Simulation summary

monoclinic hafnium dioxide in P2$_{1}$/c, selenium replacing oxygen (Se$_{\mathrm{O}}$), 4-fold Hf-coordinated O site, mean distance 2.20 Å, total magnetic moment 0 μB for q = +4 and 1 μB for q = +3, metastable configuration for q = +3 / r2SCAN (remark: it has rearranged away from the named sites; one charge is never the lowest (negative U); such values missed their lab check) / relaxation energy (charge +4, from the geometry of charge +3) 1.92 eV / Huang Rhys factor (charge +4, from the geometry of charge +3) 48 / effective phonon energy (charge +4, along the +4/+3 configuration coordinate) 37 meV / relaxation energy (charge +3, from the geometry of charge +4) 1.92 eV / Huang Rhys factor (charge +3, from the geometry of charge +4) 68 / effective phonon energy (charge +3, along the +4/+3 configuration coordinate) 25 meV